DFT results

cluster of 3 Pd atoms on adsorbate-free Si(100) in the p(2×2) buckled-dimer reconstruction, lowest-energy structure found, unreacted with the surface by r2SCAN+rVV10 (remark: this method missed its lab check; rests on an intact structure that is metastable against reacting with the surface; the flat form isn't level) → average energy per atom needed to remove all atoms of the cluster from the surface to vacuum as free atoms 4.44 eV